{"formula": "Ag4Ti2S2Te3Se", "sg": "P1", "xc": "PBEsol", "volume per atom [Å³ per atom]": 24.5}